diamond (Fd-3m) with Ge on 1.56% of the C sites (2.8×10²¹ cm⁻³), periodic array of neutral dopants, at the undoped r2SCAN lattice, no spin-orbit coupling / HSE06 on r2SCAN geometries (remark: not checked against measurements) / host-core-aligned shift of the valence band maximum (VBM) with doping: 0.208 eV / valence-band-edge spectral weight after doping: 89 % / Ge contribution to the valence band maximum: 5.9 % / doping-induced conduction band edge shift (aligned at the host cores): -0.028 eV / unfolded spectral weight of the conduction band minimum: 96 % / Ge-projected weight of the conduction-band edge: 3.8 %
InGaZnO4 (P2/m), Sn on Ga's site next to a vacancy of In, with its cations ordered, on the In site with 6 O neighbours at a mean 2.19 Å, net spin 1 μB at charge -1 and 0 μB at charge -2 / r²SCAN (remark: the same atoms are lower as another defect; this method missed its lab check) / (-2/-1) defect level above the top of the valence band: 0.46 eV / (-2/-1) defect level below the bottom of the conduction band: 1.34 eV
GaAl3P4 (P-43m), interstitial W, an ordered alloy / r²SCAN / shortest W–Ga separation, defect charge +3: 2.60 Å / shortest W–Ga separation, defect charge +2: 2.52 Å / shortest W–Ga separation, defect charge +1: 2.51 Å / shortest W–Ga separation, defect charge 0: 2.48 Å
Ge(100)-2×1 surface saturated with H–Ge–Ge–OH dimers, all oriented the same way within a row, surface Ge atom (bonded to H and 2 Ge, and to O of the adsorbate; 1.6 Å below the adsorbate-free surface's top heavy atom) beside reacted O3 (split into O (on Ge) and O2 (on Ge)), coverage 0.78 per nm² / r2SCAN on r2SCAN+rVV10 geometries (remark: other products may be lower) / net Bader charge of the germanium atom in the ground state: 0.89 e / Bader charge on core-ionised Ge, counting the hole's positive charge: 0.74 e
clean α-Al2O3(1-102) surface, ordered monolayer of the alcohol C18H38O (R-OH → RO* + H*, R = octadecyl, H* on a surface anion), 4.11 molecules per nm², 1 per cell / rev-vdW-DF2 (remark: this kind of calculation missed its lab check; such tilts were far too large) / chain tilt angle from the surface normal: 46 deg
BP (F-43m) with Mg on 6.25% of the B sites (2.7×10²¹ cm⁻³), periodic array of neutral dopants, at the undoped r2SCAN lattice, no spin-orbit coupling / r²SCAN (remark: not checked against measurements) / host-core-aligned shift of the valence band maximum (VBM) with doping: 0.538 eV / valence-band-edge spectral weight after doping: 68 % / Mg contribution to the valence band maximum: 3.1 % / doping-induced conduction band edge shift (aligned at the host cores): 0.183 eV / unfolded spectral weight of the conduction band minimum: 88 % / Mg-projected weight of the conduction-band edge: 1.7 %
a-In-Zn-O (cation ratio In:Zn = 2:1), O atom (bonded to 4 In; 2.71 Å from the defect) at an O vacancy holding two H (charge 0; as two H on metals; the missing O was bonded to 4 In; nearest metals In at 2.1 Å, In at 2.3 Å, In at 2.4 Å, In at 2.8 Å and Zn at 3.7 Å) / r²SCAN (remark: not checked against measurements; a learned potential made the glass; with the core hole its sign may differ) / initial-state O 1s core-level binding energy shift relative to the O average in the defect-free film: 0.23 eV / defect-induced initial-state shift in the O 1s binding energy of the same atom: -0.18 eV
Si(100)-(2×1), with one H on each dimer atom, etch step (*Si)2SiBr2 + Br(g) → (*Si)SiBr3 + *Si• (Br• breaking the Si-Si back bond; once the site has reacted with 1 HBr), 1.18 nm² cell / r2SCAN+rVV10 (remark: the path was followed in a higher electronic state) / new Si–Br bond length in the product: 2.23 Å
Q³ α-cristobalite SiO2(101) surface (4.9 SiOH nm⁻²), band of the bend of OH bonded to Si (mixed with the Si-O stretch of O bonded to Mg and Si; one mode per cell) at the reacting site after the step O-SiMe3* + MgCp2 → O-Mg(C5H5)* + Si(C5H5)Me3 (earlier: SiMe3(NMe2) binds at O-H and loses NMe2 as HNMe2), 1.6 nm² cell / rev-vdW-DF2 (remark: such values missed their lab check in r2SCAN+rVV10; the product may have lower forms) / harmonic frequency: 1034 1/cm
monoclinic hafnium oxide (P2_1/c), (Lu_Hf–Ti_Hf) defect complex, in its lowest form at each charge / HSE (remark: not checked against measurements) / trace of the relaxation volume tensor for q = +1, EF at the VBM: 0.5 Å3 / ΔV_rel (q = +1, EF = EC): 0.5 Å3
baddeleyite (zirconia), O_i, net spin 1 μB at charge -1 and 0 μB at charge -2 / HISS (remark: one charge is never the lowest (negative U)) / ΔQ (-1/-2): 3.52 amu^½ Å / max. atomic displacement, -1/-2: 0.35 Å
gas-phase addition MoO2(acac)2 + BH3 → MoH(O)(BH2O)(acac)2, acac: acetylacetonate / ωB97M-V//ωB97X-D3(BJ) (remark: not checked against measurements) / enthalpy of the singlet transition state for step 1 of 2 relative to the separated reactants at 298 K: -34.2 kJ/mol